formula & symmetry & case & functional & remark & result & measured \\
\hline
lead(II) oxide & - & 2D sheet, under an in-plane biaxial strain of +1% & HSE06 & - & computed band gap 3.32 eV & - \\
cuprous oxide & Pn-3m, cubic & -1.5% (001) biaxial strain & PBEsol & - & ρ_calc 6.295 g/cm3; nearest-neighbor distance averaged over all atoms 1.831 Å; smallest first-neighbour distance of copper 1.831 Å; longest Cu–neighbour distance in the first coordination sphere 1.831 Å; lattice strain perpendicular to the (001) planes 2.657 % & unstrained Cu2O (cuprite, Pn-3m): density = 6.14 g/cm³ (298 K, specific gravity) \\
CoAgCu2 & P2 & - & MACE-MPA-0 (machine-learned potential) & - & E_f 0.25 eV/atom & - \\
GeCdZn₄O₆ & Cm, monoclinic & - & PBE & - & mean Ge-site bond distance (CN = 4) 2.204 Å & - \\
gamma-potassium nitrate & - & - & PBE & without LO-TO splitting & ω_max(Γ) 1341 cm^-1 & - \\
BeLu2P2S & P-6m2 & - & PBE & without LO-TO splitting & ω_max(Γ) 915 cm^-1 & - \\
C15 Mo₂Zr & - & +1.6% (001) biaxial strain & r²SCAN & - & electronic density of states near the Fermi level (within about 0.2 eV) 0.525 states/eV per atom; strain energy per atom 7.016 meV per atom; avg. in-plane stress (+ = tension) 3.672 GPa & - \\
In4P3As & Cm & +0.5% biaxial strain in the (001) plane & rSCAN & - & V/N 26.5 Å3/atom & - \\
CuGdCaO₄ & I4mm, tetragonal & - & MACE-MPA-0 (machine-learned potential) & - & G_Hill 64.77 GPa; Young's modulus (Voigt–Reuss–Hill average) 170.1 GPa; C11 244.3 GPa; C12 62.85 GPa; C13 130.9 GPa; C33 244.5 GPa & - \\
InB₂N₃ & Cmcm, orthorhombic & at 4 GPa & rev-vdW-DF2 & - & computed E_g^dir 0.501 eV & - \\
Pt2IrNiSi4 & Pm & - & MACE-MPA-0 (machine-learned potential) & - & V/N 14.3 Å3/atom & - \\
MnCuAs & Pmm2, orthorhombic & - & PBEsol & - & longest As–neighbour distance in the first coordination sphere 2.621 Å & - \\
lanthanum ferrite & Pm-3m, cubic & at 3 GPa & SCAN & - & magnetic moment per atom 0.73 μ_B/atom & LaFeO3 (orthorhombic perovskite, Pnma) at ambient pressure: saturation moment per atom = 0.0088 μB (single crystal, in a saturating field, weak ferromagnetic moment of canted antiferromagnet) \\
MoWO₄ & Cmmm, orthorhombic & - & PBEsol & - & V/N 10.9 Å3/atom & - \\
NiCoPd₂O₄ & P2/m, monoclinic & - & PBEsol & - & electronic density of states near the Fermi level (within about 0.2 eV) 0.532 states/eV per atom; spin polarisation in the vicinity of the Fermi level 47.71 %; maximum local spin moment 0.586 μB & - \\
W₂NbTa & F-43m, cubic & at 6 GPa & PW91 & - & electronic density of states near the Fermi level (within about 0.2 eV) 0.663 states/eV per atom; average v_F 7.117 10⁵ m/s & - \\
Na₆O₂BrI & P4/mmm, tetragonal & - & PBE & without LO-TO splitting & ω_max(Γ) 363 cm^-1 & - \\
AgSbF₂Br₂ & P4mm, tetragonal & +0.5% (001) biaxial strain & PBE+D3(BJ) & - & V/N 21.3 Å3/atom & - \\
W₂Se₃S & - & 2D sheet & PBEsol & - & computed E_g^dir 1.689 eV & - \\
vanadium oxytrifluoride & Pnc2, orthorhombic & +1.5% (100) biaxial strain & HSE06 & - & computed E_g^dir 3.529 eV & - \\
GeSi₂ & Imm2, orthorhombic & +1.6% (001) biaxial strain & PET-OMAD-S (machine-learned potential) & - & strain energy per atom 4.221 meV per atom; avg. in-plane stress (+ = tension) 1.990 GPa & - \\
Ge₄SSe₃ & Pm, monoclinic & under biaxial strain of +2% in the (001) plane, other dimensions fixed & LDA & - & computed E_g^dir 0.958 eV & - \\
GaIn₃N₃As & P3m1, trigonal & +1% (11-20) biaxial strain & GFN1-xTB (tight binding) & - & strain energy per atom 1.388 meV per atom; avg. in-plane stress (+ = tension) 1.206 GPa & - \\
hexagonal BaTiO3 & P63/mmc & +2% uniaxial strain along [0001], other dimensions held & SevenNet-0+D3(BJ) (machine-learned potential) & - & strain energy per atom 4.471 meV per atom; uniaxial stress σ (positive in tension) 5.290 GPa & - \\